Mg2Sc2Ag3 (R-3m), (0001) surface, 7.1 Å film / r2SCAN+SOC (remark: doubtful) / vacuum work function: 3.72 eV